Computed values

According to PBEsol+DMFT, a neutral Fe antisite on the Rh site in Ni2FeRhO6 (space group R3) (40 atoms/cell) has a largest lasting moment of a d shell in the paramagnet of 4.509 μB and a largest instantaneous moment of a d shell of 4.570 μB.
At the PBEsol+D3(BJ) level, a neutral In antisite on the As site in In3As2Sb (space group P-3m1) (24 atoms/cell) shows a density of states within about 0.4 eV of the Fermi level of 0.470 states/eV per atom.
At the r²SCAN level, Mn2FeNi (space group Cm) shows a volume of 10 Å³/atom.
According to HSE, a neutral Au vacancy (next to 6 Ag, 3 Au and 3 Sn) in Sn2Ag4Au3 (space group C2/m) (36-atom supercell, referenced to the pure elements) (remark: doubtful: it includes the strain energy of another functional's geometry) has a formation energy of 0.5 eV.
At the HSEsol level, the (110) surface of V3PdCu (space group I4mm) (6.4 Å film) (remark: doubtful: it includes the strain energy of another functional's geometry) shows a surface energy of 2.5 J/m2.
At the optB88-vdW level, the (010) facet of Ga3InN3As (space group Cm) (7.0 Å thick film) shows an ionization energy of 5.3 eV.
At the GGA-PBEsol level, a neutral Y-on-In antisite (9-fold site) in Y3PdIn5 (space group P31m) (27-atom cell, from the pure elements) shows a formation energy of 2.5 eV.
According to r²SCAN, a neutral B vacancy (9-fold site) in W2TaB4 (space group Immm) (35 atoms/cell) has a density of states within about 0.4 eV of the Fermi level of 0.290 states/eV per atom.
At the HSE level, a neutral N vacancy in Ga3BNP3 (space group Amm2) (48 atoms/cell) shows a calculated widest gap near the Fermi level of 0.666 eV and a calculated gap between filled and empty levels of 0.000 eV.
According to PET-MAD-S 1.6 (machine-learned potential), the (010) facet of B4PAs2Sb (space group Cm) (5.1 Å thick film) has a surface energy of 1.5 J/m2.
At the r²SCAN level, GaAl7Co6 (space group Pm) shows a volume of 13 Å³/atom.
At the r²SCAN level, Bi at the Te position in SnCu2BeTe4 (space group I-4) (1 out of 16) shows a substitution energy of 1.3 eV.
At the r2SCAN+SOC level, the (111) surface of IrRh3 (space group Pm-3m) (10.9 Å film) shows a surface energy of 2.3 J/m2.
According to HSE, the (110) facet of SnAuCa4N2 (space group Amm2) (5.7 Å thick film) has an ionization energy of 2.8 eV.
At the r2SCAN+SOC level, a neutral Ti antisite on the Nb site in NbTi4N4 (space group I4/m) (36 atoms/cell) shows a density of states within about 0.4 eV of the Fermi level of 0.447 states/eV per atom.
According to DFT-LDA, the (010) surface of HfZr3N2 (space group Amm2) (3.8 Å film) (remark: doubtful: it includes the strain energy of another functional's geometry) has a surface energy of 2.5 J/m2.
At the HSE level, Pd6Pt3Al2Li (space group C2/m) shows a calculated band gap of 0.0 eV.
According to rev-vdW-DF2, the (010) surface of ZrTiSi4 (space group P-1) (15.1 Å film) has a work function of 4.1 eV.
According to GGA-PBEsol, a neutral Zn vacancy in GaZn2LiO4 (space group I-42m) (32 atoms/cell) has a calculated widest gap near the Fermi level of 1.849 eV and a calculated gap between filled and empty levels of 0.000 eV.
At the r2SCAN+rVV10 level, SnZrO4 (space group Pmma) (remark: doubtful: it includes the strain energy of another functional's geometry) shows a formation energy of -2.8 eV/atom.
In the lab, MgO (periclase, Fm-3m) shows a formation enthalpy of -143.84 kcal/mol, or -3.1188 eV/atom. At the vdW-DF level, MgO (space group P63mc) (remark: doubtful: it includes the strain energy of another functional's geometry) shows a formation energy of -2.8 eV/atom.
At the SevenNet-l3i5 (machine-learned potential) level, the (11-20) facet of Sc2CS (space group P63/mmc) (8.5 Å thick film) shows a surface energy of 1.6 J/m2.
According to PET-OMat-S (machine-learned potential), a neutral Ti vacancy in Ti6CN (space group P-31c) (48-atom cell, from the pure elements) has a formation energy of 3.5 eV.
According to DFT-LDA, PtTiSnSe6 (space group P312) (remark: doubtful: it includes the strain energy of another functional's geometry) has an energy of mixing from SnPt2Se6 and SnTi2Se6 in the P-31m structure of 59.02 meV/atom.
According to HSEsol, the (110) surface of MnCo2Ga3 (space group P4/mmm) (5.9 Å film) has a largest spin moment on one atom of 4.089 μB.
According to BEEF-vdW, a (110) film of Ta5Mo4Co (about 9 Å thick, with Ru for the outermost Co) has a net magnetic moment of 0.1 μB/atom.
According to r²SCAN, the (010) facet of Al2AsSb (space group Pmc21) (21.7 Å thick film) has an ionization energy of 5.0 eV.
At the DFT-LDA level, the (100) surface of Y2Sc2Ge2N (space group I4/mmm) (4.3 Å film) shows a density of states within about 0.2 eV of the Fermi level of 1.093 states/eV per atom.
At the HSE level, a neutral Mg-on-Ca antisite (site 2 of 2) in Ca3MgO4 (space group P4/mmm) (32-atom cell, from the pure elements) (remark: doubtful: it includes the strain energy of another functional's geometry) shows a formation energy of 0.7 eV.
According to DFT-LDA, Zn substituting for Sc (site 1 of 3) in InSc3O6 (space group Cm) (16.7% Zn) has a calculated widest gap near the Fermi level of 3.171 eV and a calculated gap between filled and empty levels of 0.000 eV.
According to GGA-PBEsol, HfCu2P2 (space group P-3m1) has a volume of 15 Å³/atom.
At the r2SCAN+D3(BJ) level, Sb at the S position in 1T-niobium disulfide (space group P-3m1) (1 out of 18) shows a density of states within about 0.4 eV of the Fermi level of 0.472 states/eV per atom.